First-principles data

r2SCAN gives nitrogen at the oxygen position in a sheet of CdSn2O2Br2 (dopant: N, 25%) (remark: doubtful) a work function Φ of 5.8 eV.

LDA gives tetragonal SrRuIrSi2(100) (I-4m2, #119) (12.5 Å slab) a work function Φ of 4.2 eV.

r²SCAN+SOC predicts that the (11-20) surface of RhPtCu2 (R3m) (6.6 Å film) has a work function Φ of 4.7 eV.

LDA predicts that a thin film exposing the (001) face of Y2Sb (thickness ≈ 8 Å, Sc substituted for the outermost Y) has a work function Φ of 3.4 eV.

HSE06 predicts that the (110) surface of Hf3Zr2C2N3 (I4mm) (6.8 Å film) has a work function Φ of 2.5 eV.

PBEsol gives the (110) surface of Ti2GaGe3 (Amm2) (7.7 Å film) a work function Φ of 4.3 eV.

r²SCAN+SOC gives the (100) surface of Sr2Au2Sb (Immm) (11.4 Å film) a work function Φ of 3.1 eV.

HSE06 predicts that tetragonal V5MnRu4(110) (P4/mmm, #123) (8.3 Å slab) has a work function Φ of 4.8 eV.

HSE06 predicts that orthorhombic Pd3AuIn(100) (Cmcm, #63) (9.2 Å slab) has a work function Φ of 4.7 eV.

rev-vdW-DF2 gives monoclinic Ti4CoAl3(010) (Cm, #8) (7.5 Å slab) a work function Φ of 3.9 eV.

LDA predicts that tetragonal Y5Sn3(101) (I4/mcm, #140) (10.8 Å slab) has a work function Φ of 3.6 eV.

PBEsol gives orthorhombic Co4Ni3(100) (Immm, #71) (6.1 Å slab) a work function Φ of 4.6 eV.

optB88-vdW gives a (110) film of TiMo2 (about 11 Å thick, with Ta for the outermost Ti) a work function Φ of 4.7 eV.

HSE06 gives tetragonal Y2CuGa(110) (P4/mmm, #123) (9.7 Å slab) a work function Φ of 3.4 eV.

HSE06 predicts that orthorhombic LaScC(010) (Pmmn, #59) (18.3 Å slab) has a work function Φ of 2.6 eV.

r2SCAN gives tetragonal Y2ScZn(110) (P4mm, #99) (12.1 Å slab) a work function Φ of 3.1 eV.

HSE06 predicts that a thin film exposing the (100) face of LaIrSn3 (roughly 10 angstroms thick, using the ordered phase's crystallographic axes) has a work function Φ of 4.2 eV.

LDA gives tetragonal Au3InSb2(100) (I4/mmm, #139) (5.9 Å slab) a work function Φ of 4.5 eV.

PBEsol gives rhombohedral Mn3Fe4(11-20) (R3m, #160) (4.9 Å slab) (remark: not the ground state; doubtful) a work function Φ of 4.1 eV.

PBEsol predicts that trigonal Ti6Ta2Mo(11-20) (P-3, #147) (11.8 Å slab) has a work function Φ of 3.6 eV.

PBEsol+D3(BJ) predicts that tetragonal Ba5Ag(101) (P4/mmm, #123) (8.1 Å slab) has a work function Φ of 2.4 eV.

r2SCAN gives monoclinic Ta3Nb2VC6(010) (C2/m, #12) (4.7 Å slab) a work function Φ of 4.0 eV.

optPBE-vdW gives tetragonal In3Ga2Te3Se2(100) (I4/mmm, #139) (8.3 Å slab) (remark: doubtful) a work function Φ of 4.8 eV.

HSE06 predicts that the (110) surface of HfIrCoIn (F-43m) (9.0 Å film) (remark: doubtful) has a work function Φ of 4.2 eV.

HSE06 gives a thin film exposing the (11-20) face of Mg4Pt2GaGe (roughly 11 angstroms thick, using the ordered phase's crystallographic axes, outermost magnesium atoms replaced by cadmium) a work function Φ of 4.5 eV.

HSE06 predicts that tetragonal CaLaCo4Ge4(101) (P4/mmm, #123) (3.7 Å slab) has a work function Φ of 4.7 eV.

HSEsol predicts that the (101) surface of Hf4InSn (P4/mcc) (8.6 Å film) has a work function Φ of 3.9 eV.

LDA predicts that the (010) surface of Zr2TiC2 (C2/m) (4.7 Å film) has a work function Φ of 3.3 eV.

r²SCAN+rVV10 gives neutral manganese on the chromium site in a sheet of CrMnSe4 (simulation box of 36 atoms) a work function Φ of 5.8 eV.

r2SCAN predicts that the (110) surface of TiVCrMn (F-43m) (6.2 Å film) (remark: doubtful) has a work function Φ of 4.5 eV.

r2SCAN gives tetragonal Zr3Ti2Ag(110) (P4/mmm, #123) (4.3 Å slab) a work function Φ of 3.9 eV.

HSE06 gives rhombohedral Ta6NbCo6(10-11) (R-3m, #166) (8.4 Å slab) a work function Φ of 4.2 eV.